DFT results

r2SCAN shifted to the HSE06 gap with spin–orbit coupling predicts that CsScTe2 in R-3m has a RI at 589 nm (polarization ⊥ c) of 3.46 and a refractive index n in the crystallographic c direction at λ = 589 nm of 2.91.
r2SCAN+rVV10 shifted to the HSE06 gap predicts that orthorhombic SrIn2S4 in Fddd has a refractive index n_a at 589 nm of 2.53, a real part of the refractive index for E ∥ b at 589 nm of 2.33 and a refractive index n in the crystallographic c direction at λ = 589 nm of 2.36.
r2SCAN+rVV10 shifted to the HSE06 gap predicts that triclinic C10H17ON in P1 has a refractive index at 589 nm for light polarized at 46° to a of 1.57, a refractive index at 589 nm for light polarized at 54° to b of 1.58 and a 589 nm refractive index for polarization 43° off the c-axis of 1.67.
r2SCAN+rVV10 shifted to the HSE06 gap gives SrCa2PbCl8 in P2/m a 589 nm refractive index for polarization 17° off the c-axis of 1.78, a refractive index at 589 nm for light polarized at 17° to a of 1.78 and a real part of the refractive index for E ∥ b at 589 nm of 1.81.
r2SCAN+U shifted to the HSE06 gap gives trigonal Rb3CeNb2O8 in P-3m1 a RI at 589 nm (polarization ⊥ c) of 1.76 and a refractive index n in the crystallographic c direction at λ = 589 nm of 1.81.
r2SCAN+rVV10 shifted to the HSE06 gap predicts that Tl2PdCl4 in P4/mmm has a RI at 589 nm (polarization ⊥ c) of 2.12 and a refractive index n in the crystallographic c direction at λ = 589 nm of 1.96.
r2SCAN+rVV10 shifted to the HSE06 gap predicts that tetragonal K7O2I2Cl in I4/mmm has a RI at 589 nm (polarization ⊥ c) of 1.71 and a refractive index n in the crystallographic c direction at λ = 589 nm of 1.72.
r2SCAN+rVV10 shifted to the HSE06 gap gives monoclinic C8H5F2N3S in P21/c a refractive index at 589 nm for light polarized at 30° to a of 1.63, a 589 nm refractive index for polarization 23° off the c-axis of 2.02 and a real part of the refractive index for E ∥ b at 589 nm of 2.22.
r2SCAN+U shifted to the HSE06 gap predicts that orthorhombic Rb2KMnO4 in Imm2 has a refractive index n_a at 589 nm of 1.75, a real part of the refractive index for E ∥ b at 589 nm of 1.76 and a refractive index n in the crystallographic c direction at λ = 589 nm of 1.76.
r2SCAN+rVV10 shifted to the HSE06 gap gives Sb2F7 in P21/m a refractive index at 589 nm for light polarized at 31° to a of 1.62, a 589 nm refractive index for polarization 26° off the c-axis of 1.69 and a real part of the refractive index for E ∥ b at 589 nm of 1.70.
r2SCAN+U shifted to the HSE06 gap predicts that orthorhombic FeCmO3 in Pnma has a refractive index n_a at 589 nm of 2.40, a real part of the refractive index for E ∥ b at 589 nm of 2.37 and a refractive index n in the crystallographic c direction at λ = 589 nm of 2.39.
r2SCAN shifted to the HSE06 gap with spin–orbit coupling gives rhombohedral Bi5Al3Br12 in R-3c a RI at 589 nm (polarization ⊥ c) of 2.21 and a refractive index n in the crystallographic c direction at λ = 589 nm of 2.79.